Calculated properties

tetragonal Mg2SSe (P-4m2), uniaxially strained by +1.2% along [001] / PET-MAD-S 1.6 (machine-learned potential) / energy relative to the unstrained structure: 0.357 meV per atom / uniaxial stress (tension positive): 0.385 GPa
In2AlP2As (I-4m2), +1.6% biaxial strain in the (001) plane, other dimensions held / DFT-LDA / energy relative to the unstrained structure: 6.051 meV per atom / mean biaxial stress (tension positive): 2.409 GPa
beta-Y2Si2O7 (C2/m), -0.75% biaxial strain in the (100) plane / PET-OMAD-S (machine-learned potential) / energy relative to the unstrained structure: 0.852 meV per atom / mean biaxial stress (tension positive): -1.386 GPa
Mg2Cd3S3Te2 (R3m), -0.8% uniaxial strain along [11-20] / r2SCAN meta-GGA / energy relative to the unstrained structure: 0.265 meV per atom / uniaxial stress (tension positive): -0.379 GPa
orthorhombic Pb2SeTe (Pmm2), uniaxially strained by +1.6% along [010] / r2SCAN meta-GGA / energy relative to the unstrained structure: 2.671 meV per atom / uniaxial stress (tension positive): 1.583 GPa
B-V2O5 (C2/c), sheared by +3% between the [001] and [010] axes / DFT (PBEsol) / energy relative to the unstrained structure: 1.439 meV per atom / σ_shear: 1.520 GPa
tetragonal SbSO (I4/mmm), [110] axis strained by +2%, remaining dimensions unchanged / HSE06 hybrid DFT / energy relative to the unstrained structure: 4.495 meV per atom / uniaxial stress (tension positive): 4.071 GPa
gamma-Si3N4 (Fd-3m), +2.4% uniaxial strain along [001], other dimensions held / DFT-LDA / energy relative to the unstrained structure: 7.300 meV per atom / uniaxial stress (tension positive): 12.57 GPa
rhombohedral Na2PbCdCl6 (R3), [1-100] axis strained by +1.5%, remaining dimensions unchanged / r2SCAN meta-GGA / energy relative to the unstrained structure: 0.746 meV per atom / uniaxial stress (tension positive): 0.596 GPa
zinc-blende GaN (F-43m), +1.5% uniaxial strain along [111] / WC / energy relative to the unstrained structure: 2.850 meV per atom / uniaxial stress (tension positive): 5.325 GPa
cubic Co2Si (Fm-3m), biaxially strained by -2% in the (001) plane / PET-OMat-S (machine-learned potential) / energy relative to the unstrained structure: 9.118 meV per atom / mean biaxial stress (tension positive): -6.036 GPa
trigonal MgZn5O6 (P-3m1), uniaxially strained by +0.5% along [0001] / rigid-ion Morse (force field) / energy relative to the unstrained structure: 0.212 meV per atom / uniaxial stress (tension positive): 1.493 GPa
brookite TiO2 (Pbca), +6.75% shear strain between [100] and [001] / r2SCAN meta-GGA / energy relative to the unstrained structure: 16.60 meV per atom / σ_shear: 7.317 GPa
Ba2LuPO6 (Fm-3m), -0.8% biaxial strain in the (001) plane / r²SCAN+rVV10+SOC / energy relative to the unstrained structure: 1.689 meV per atom / mean biaxial stress (tension positive): -2.750 GPa
La2Y2O4TeSe (Amm2), +2% biaxial strain in the (001) plane, other dimensions held / DFT (PBEsol) / energy relative to the unstrained structure: 10.07 meV per atom / mean biaxial stress (tension positive): 3.982 GPa
antiperovskite Ca3SnO, biaxially strained by +0.75% in the (110) plane / PET-OMat-S+D3(BJ) (machine-learned potential) / energy relative to the unstrained structure: 1.081 meV per atom / mean biaxial stress (tension positive): 1.039 GPa
tetragonal CaCuTeF (P4/nmm), biaxially strained by +1.5% in the (001) plane / PBEsol+SOC / energy relative to the unstrained structure: 2.341 meV per atom / mean biaxial stress (tension positive): 1.344 GPa
AlAsSiSe (P3m1), +2% uniaxial strain along [11-20], other dimensions held / r²SCAN+D3(BJ) / energy relative to the unstrained structure: 3.589 meV per atom / uniaxial stress (tension positive): 2.366 GPa
cubic Mg6GeO8 (Fm-3m), biaxially strained by -3% in the (001) plane / PET-OMAD-S (machine-learned potential) / energy relative to the unstrained structure: 17.69 meV per atom / mean biaxial stress (tension positive): -10.16 GPa
orthorhombic Rb2Cu2HfS4 (C222), [001] axis strained by +3%, remaining dimensions unchanged / r²SCAN-L / energy relative to the unstrained structure: 4.529 meV per atom / uniaxial stress (tension positive): 2.096 GPa
hexagonal Y2In (P63/mmc), uniaxially strained by +1.2% along [1-100] / PET-OMat-S (machine-learned potential) / energy relative to the unstrained structure: 0.636 meV per atom / uniaxial stress (tension positive): 0.577 GPa
cubic HfAuGa (F-43m), biaxially strained by +1% in the (001) plane / DFT (PBEsol) / energy relative to the unstrained structure: 1.860 meV per atom / mean biaxial stress (tension positive): 1.626 GPa
trigonal AsSeCl (P3m1), (0001)-plane biaxial strain: +3%, cell clamped out of plane / PET-MAD-S 1.6+D3(BJ) (machine-learned potential) / energy relative to the unstrained structure: 13.00 meV per atom / mean biaxial stress (tension positive): 2.736 GPa
tetragonal TiPd2 (I4/mmm), uniaxially strained by +2% along [100] / vdW-DF2 (remark: doubtful) / energy relative to the unstrained structure: -1.788 meV per atom